DFT results

Calculations on YPt2Au (space group P4/mmm, no. 123) with r²SCAN yield an average volume per atom of 17.8 Å³/atom.